Simulation summary

According to r2SCAN, chalcopyrite AgGaS2 (uniaxial [001] strain of +0.75%) has an energy relative to the unstrained structure of 0.124 meV/atom and a uniaxial normal stress (compression negative) of 0.246 GPa. At the LDA level, In3AlN2As2 (Cm) (cell parameters taken from Ga3AlN2As2) shows a DOS within ~0.2 eV of EF of 0.278 states/eV per atom. At the MN15-L level, CsIn3Br4 (Cmmm) shows a calculated smallest direct gap of 1.833 eV. At the TM level, PdB4 (R-3m) shows a heat of formation of 0.07 eV atom⁻¹.